Simulation summary

With PBEsol, we obtain for RbZn2I5 (space group C2) a mean electronic relative permittivity of 4.010 and a long-wavelength refractive index (mean over directions) of 2.002.

Calculations on Ba2LuO3F (space group P4/nmm) with HSE06+BSE yield a refractive index at 589 nm with excitons of 1.891.